Calculated properties

mBEEF gives the CuZrF6 (100) surface (space group C2/m) (8.6 Å slab) a conduction band minimum below the vacuum level of 7.88 eV. LAK predicts that the (100) surface of Hg3SSe2 (space group Cmc21) (19.2 Å film) has a conduction band minimum below the vacuum level of 5.09 eV.